First-principles data

With rVV10, we obtain for rhombohedral MoS2 (space group R-3m) a heat of formation of -0.71 eV per atom. In the lab, MoS2 (P63/mmc) shows a formation enthalpy of -276.1 kJ/mol (single crystal, 298 K). With HSE06, we obtain for tetragonal Cr2V3 (space group I4/mmm) (remark: doubtful: it includes the strain energy of another functional's geometry) a heat of formation of 0.33 eV per atom. With SevenNet-l3i5 (machine-learned potential), we obtain for B2 PuSe a heat of formation of -1.49 eV per atom. Calculations on trigonal WNb3C2N2 (space group P3m1) with r2SCAN yield a heat of formation of -0.79 eV per atom. Calculations on monoclinic RuCuBr6 (space group C2/m) with PET-OMat-S (machine-learned potential) (remark: doubtful: it includes the strain energy of another functional's geometry) yield a heat of formation of -0.39 eV per atom. With r2SCAN, we obtain for trigonal LaCu2NaP2 (space group P-3m1) a heat of formation of -0.84 eV per atom. With PBEsol, we obtain for Sn6Ge5C (space group P3m1) a heat of formation of 0.33 eV per atom. Calculations on MoNi3Co2 (space group P-6m2) with MACE-MPA-0 (machine-learned potential) yield a heat of formation of 0.10 eV per atom. Calculations on hexagonal AlNb2ZrC2 (space group P6_3/mmc) with HSE06 (remark: doubtful: it includes the strain energy of another functional's geometry) yield a heat of formation of -0.80 eV per atom. Calculations on cubic Fe5Hf (space group F-43m) with LDA yield a heat of formation of -0.18 eV per atom. Calculations on cubic GaNiPdHf (space group F-43m) with MS-B86bl yield a heat of formation of -0.66 eV per atom. Calculations on monoclinic CoZrTiSi2 (space group C2/m) with r2SCAN yield a heat of formation of -0.84 eV per atom. With HSE06, we obtain for Sc2OsNi (space group P4/mmm) a heat of formation of -0.57 eV per atom. Calculations on tetragonal Sc2Rb2As2S (space group I4/mmm) with WC (remark: doubtful: it includes the strain energy of another functional's geometry) yield a heat of formation of -1.18 eV per atom. With PBEsol, we obtain for orthorhombic PbSr2S3 (space group Immm) a heat of formation of -1.67 eV per atom. Calculations on tetragonal Pt5MgP (space group P4/mmm) with SevenNet-l3i5 (machine-learned potential) yield a heat of formation of -0.60 eV per atom.